DFT results

[PET-OMAD-S (machine-learned potential)] wurtzite InSb (P63mc), (11-20) surface, 4.6 Å film: surface energy = 0.36 J m⁻²
[HSE06 hybrid DFT] NaCoF4 (Cmmm), O-on-F substitution (next to 1 Co), 6.25% O doping: theoretical occupied-unoccupied gap = 3.103 eV, cell spin magnetic moment = 13 μB, maximum site-projected spin moment = 3.296 μB
[DFT (PBEsol)] ZrWAl6 (C2/m), Sn-on-Al substitution (next to 8 Al, 2 W and 2 Zr), biaxial ε_∥ = +1% on (001) ≡ {101}_tet, 5.56% Sn: a-axis length = 9.490 Å, unit-cell parameter b = 3.883 Å, lattice constant c = 7.710 Å, mean distance between the dopant and its 12 nearest neighbours = 2.905 Å, relative change in volume per atom = 0.767 %
[rev-vdW-DF2] TaNbS2Se2 (Cm), sheet, 1 layer: density of electronic states g(E) within roughly 0.2 eV on either side of the Fermi level = 0.709 states/eV per atom
[DFT-LDA] BC8 germanium(110) surface, 4.9-Å-thick slab passivated with hydrogen: surface energy γ relative to the bulk crystal and gas-phase H2 = 0.256 J m⁻²
[PBE+D3(BJ)] WReSe4 (Cm), 2D sheet, 3-layer stack: cleavage energy E_cl = 0.61 J m⁻²
[DFT-LDA] Sc2InGa3Al6P12 (P1): V/N = 21.1 Å^3/atom
[DFT-LDA] AgAl (P-6m2), Si-on-Al substitution, 12.5% Si doping, -0.8% biaxial strain in the (0001) plane: density of electronic states g(E) within roughly 0.4 eV on either side of the Fermi level = 0.269 states/eV per atom